{"compound": "OH-bearing amorphous Al2O3 in reconstructed form, with OH exchanged for Cl at 5.4 per nm²", "system": "recoil ejection of AlCl2 from the surface, kick along the outward normal to the group AlCl2 as a whole, which has 2 Al-O bonds to the surface and whose Al lies 1.77 Å below the highest atom, 1.11 nm² cell at 0 K", "method": "HSE06 on r²SCAN geometries", "remark": "not checked against measurements; a learned potential made the glass", "frozen-geometry removal energy E_rem of neutral AlCl2 [eV]": 7.95}
{"compound": "Si0.5Ge0.5(100):OH,H with OH at the Si and H at the Ge of each dimer, alternating sides of the row", "system": "recoil ejection of GeH from the surface, kick along the outward normal to the group GeH as a whole, which has 2 Ge-Ge and 1 Ge-Si bonds to the surface and whose Ge lies 2.09 Å below the highest atom, 1.22 nm² cell at 0 K", "method": "r²SCAN+rVV10 on r²SCAN geometries", "remark": "not checked against measurements", "frozen-geometry removal energy E_rem of neutral GeH [eV]": 6.05}
{"compound": "β-Si3N4(0001) with 6.0 NH2 and 6.0 NH per nm², then modified (NH2 replaced by Cl: 0.7 per nm²)", "system": "recoil ejection of SiCl from the surface, kick along the outward normal to the group SiCl as a whole, which has 3 Si-N bonds to the surface and whose Si lies 2.30 Å below the highest atom, 1.50 nm² cell at 0 K", "method": "RPBE on r²SCAN geometries", "remark": "not checked against measurements", "frozen-geometry removal energy E_rem of neutral SiCl [eV]": 11.39}
{"compound": "initially bare Ge(100), with buckled dimers (p(2×2)), then modified (added HCl: 0.8 per nm²)", "system": "recoil ejection of H from the surface, kick along the outward normal to the H atom, which has 1 H-Ge bond to the surface and lies 0.52 Å below the highest atom, 1.28 nm² cell at 0 K", "method": "PBEsol on r²SCAN geometries", "remark": "the same calculation in r2SCAN missed its lab check on differences between elements' cohesive energies", "unrelaxed removal energy of neutral H (all atoms fixed) [eV]": 3.10}
{"compound": "clean Mo(110) surface after addition of 7.2 N/nm²", "system": "recoil ejection of MoN from the surface, kick along the outward normal to the group MoN as a whole with ligands that it shared with its neighbours, which has 10 Mo-Mo, 1 Mo-N and 2 N-Mo bonds to the surface and whose Mo lies 1.01 Å below the highest atom, 0.84 nm² cell at 0 K", "method": "RPBE on r²SCAN geometries", "remark": "the same calculation in r2SCAN missed its lab check on differences between elements' cohesive energies", "frozen-geometry removal energy E_rem of neutral MoN [eV]": 10.40}
{"compound": "monolayer MoS2 with 2.9 Cl per nm² added", "system": "recoil ejection of Cl from the surface, kick along the outward normal to the Cl atom, which has 1 Cl-Mo bond to the surface and is outermost, 1.40 nm² cell at 0 K", "method": "RPBE on r²SCAN geometries", "remark": "not checked against measurements", "unrelaxed removal energy of neutral Cl (all atoms fixed) [eV]": 2.98}
{"compound": "(10-10) surface of AlN with one NH2 bonded to each surface Al and one H bonded to each surface N", "system": "recoil ejection of H from the surface, kick along the outward normal to the H atom, which has 1 H-N bond to the surface and is outermost, 0.93 nm² cell at 0 K", "method": "RPBE on r²SCAN geometries", "remark": "not checked against measurements", "unrelaxed removal energy of neutral H (all atoms fixed) [eV]": 4.88}
{"compound": "reconstructed clean m-HfO2(001) surface, subsequently with O exchanged for 2 F (0.9 per nm²)", "system": "recoil ejection of HfF from the surface, kick along the outward normal to the group HfF as a whole with ligands that it shared with its neighbours, which has 5 Hf-O and 1 F-Hf bonds to the surface and whose Hf lies 1.20 Å below the highest atom, 1.06 nm² cell at 0 K", "method": "HSE06 on r²SCAN geometries", "remark": "not checked against measurements", "frozen-geometry removal energy E_rem of neutral HfF [eV]": 22.27}
{"compound": "initially bare amorphous InGaZnO4, then modified (O replaced by 2 F: 3.4 per nm²)", "system": "recoil ejection of GaF from the surface, kick along the outward normal to the group GaF as a whole with ligands that it shared with its neighbours, which has 2 Ga-O, 2 Ga-F and 1 F-Zn bonds to the surface and whose Ga lies 1.52 Å below the highest atom, 1.16 nm² cell at 0 K", "method": "RPBE on r²SCAN geometries", "remark": "not checked against measurements; a learned potential made the glass", "frozen-geometry removal energy E_rem of neutral GaF [eV]": 7.54}
{"compound": "H-passivated Si(110) (one H per top Si) with 3.2 per nm² of supplementary H", "system": "recoil ejection of SiH3 from the surface, kick along the outward normal to the group SiH3 as a whole, which has 1 Si-Si bond to the surface and whose Si lies 0.91 Å below the highest atom, 1.25 nm² cell at 0 K", "method": "HSE06 on r²SCAN geometries", "remark": "the same calculation in r2SCAN missed its lab check on differences between elements' cohesive energies", "frozen-geometry removal energy E_rem of neutral SiH3 [eV]": 2.90}
{"compound": "bare anatase TiO2(101)", "system": "recoil ejection of O from the surface, kick 25° from the outward normal at a random open azimuth to the O atom, which has 2 O-Ti bonds to the surface and is outermost, 1.16 nm² cell at 0 K", "method": "r2SCAN", "remark": "not checked against measurements", "unrelaxed removal energy of neutral O (all atoms fixed) [eV]": 8.51}
{"compound": "initially bare Al(111), then modified (added O: 21.8 per nm²)", "system": "recoil ejection of AlO from the surface, kick along the outward normal to the group AlO as a whole with ligands that it shared with its neighbours, which has 4 Al-Al, 3 Al-O and 2 O-Al bonds to the surface and whose Al lies 0.66 Å below the highest atom, 0.83 nm² cell at 0 K", "method": "r2SCAN", "remark": "this method missed its lab check on differences between elements' cohesive energies", "frozen-geometry removal energy E_rem of neutral AlO [eV]": 13.48}
{"compound": "TiN(100) with each replaced N exchanged for 3 F, 5.6 per nm², starting from the bare surface", "system": "recoil ejection of TiF from the surface, kick along the outward normal to the group TiF as a whole, which has 1 Ti-N and 3 Ti-F bonds to the surface and whose Ti lies 0.74 Å below the highest atom, 0.71 nm² cell at 0 K", "method": "r2SCAN", "remark": "not checked against measurements", "frozen-geometry removal energy E_rem of neutral TiF [eV]": 8.45}
{"compound": "clean W(110) surface after addition of 1.2 H/nm²", "system": "recoil ejection of W from the surface, kick along the outward normal to the W atom, which has 10 W-W and 1 W-H bonds to the surface and lies 1.10 Å below the highest atom, 0.85 nm² cell at 0 K", "method": "RPBE on r²SCAN geometries", "remark": "the same calculation in r2SCAN missed its lab check on differences between elements' cohesive energies; the free atom's calculated spin isn't the real one's", "unrelaxed removal energy of neutral W (all atoms fixed) [eV]": 9.38}
{"compound": "bare bixbyite In2O3(111)", "system": "recoil ejection of O from the surface, kick 50° from the outward normal at a random open azimuth to the O atom, which has 3 O-In bonds to the surface and is outermost, 1.78 nm² cell at 0 K", "method": "r²SCAN+rVV10 on r²SCAN geometries", "remark": "not checked against measurements; not converged with the k-mesh", "unrelaxed removal energy of neutral O (all atoms fixed) [eV]": 6.03}
{"compound": "initially bare MgO(100), then modified (O replaced by 2 F: 11.4 per nm²)", "system": "recoil ejection of O from the surface, kick along the outward normal to the O atom, which has 4 O-Mg bonds to the surface and lies 2.09 Å below the highest atom, 1.41 nm² cell at 0 K", "method": "RPBE on r²SCAN geometries", "remark": "not checked against measurements", "unrelaxed removal energy of neutral O (all atoms fixed) [eV]": 8.97}
{"compound": "a-SiO2 with 2.1 OSiMe3 nm⁻² and 2.1 OH nm⁻²", "system": "recoil ejection of Si(OH)2 from the surface, kick along the outward normal to the group Si(OH)2 as a whole, which has 2 Si-O bonds to the surface and whose Si lies 4.83 Å below the highest atom, 1.45 nm² cell at 0 K", "method": "PBEsol on r²SCAN geometries", "remark": "not checked against measurements; a learned potential made the glass", "frozen-geometry removal energy E_rem of neutral Si(OH)2 [eV]": 10.69}
{"compound": "initially bare Cu(111), then modified (added Cl: 9.1 per nm²)", "system": "recoil ejection of Cl from the surface, kick along the outward normal to the Cl atom, which has 3 Cl-Cu bonds to the surface and is outermost, 0.66 nm² cell at 0 K", "method": "PBEsol on r²SCAN geometries", "remark": "the same calculation in r2SCAN missed its lab check on differences between elements' cohesive energies", "unrelaxed removal energy of neutral Cl (all atoms fixed) [eV]": 2.96}
{"compound": "bare bixbyite Y2O3(111)", "system": "recoil ejection of O from the surface, kick 25° from the outward normal at a random open azimuth to the O atom, which has 3 O-Y bonds to the surface and is outermost, 1.94 nm² cell at 0 K", "method": "r²SCAN+rVV10 on r²SCAN geometries", "remark": "not checked against measurements", "unrelaxed removal energy of neutral O (all atoms fixed) [eV]": 9.62}
{"compound": "wz-ZnO(10-10) surface, modified from bare by replacing O with 2 F (0.7 nm⁻²)", "system": "recoil ejection of ZnF from the surface, kick along the outward normal to the group ZnF as a whole with ligands that it shared with its neighbours, which has 2 Zn-O, 1 Zn-F and 1 F-Zn bonds to the surface and whose Zn lies 1.36 Å below the highest atom, 1.34 nm² cell at 0 K", "method": "PBEsol on r²SCAN geometries", "remark": "not checked against measurements", "frozen-geometry removal energy E_rem of neutral ZnF [eV]": 5.92}
{"compound": "fluorinated m-ZrO2(-111) slab with F coverage of 18.0 nm⁻²", "system": "recoil ejection of F from the surface, kick 25° from the outward normal at a random open azimuth to the F atom, which has 1 F-Zr bond to the surface and is outermost, 1.33 nm² cell at 0 K", "method": "PBEsol on r²SCAN geometries", "remark": "not checked against measurements", "unrelaxed removal energy of neutral F (all atoms fixed) [eV]": 6.95}
{"compound": "rearranged form of bare β-Ga2O3(010), then modified (O replaced by 2 F: 0.7 per nm²)", "system": "recoil ejection of GaF from the surface, kick along the outward normal to the group GaF as a whole with ligands that it shared with its neighbours, which has 3 Ga-O and 1 F-Ga bonds to the surface and whose Ga lies 0.53 Å below the highest atom, 1.37 nm² cell at 0 K", "method": "r²SCAN+rVV10 on r²SCAN geometries", "remark": "not checked against measurements", "frozen-geometry removal energy E_rem of neutral GaF [eV]": 9.30}
{"compound": "pristine (110) facet of InP", "system": "recoil ejection of P from the surface, kick along the outward normal to the P atom, which has 3 P-In bonds to the surface and lies 0.01 Å below the highest atom, 1.47 nm² cell at 0 K", "method": "RPBE on r²SCAN geometries", "remark": "not checked against measurements", "unrelaxed removal energy of neutral P (all atoms fixed) [eV]": 4.83}